formula	space group	functional	300 K resistivity of 8-nm-wide square nanowires calculated with spin-orbit interaction [μΩ cm]
Ta₄NbRe₃	P4/mmm	PBEsol	20.0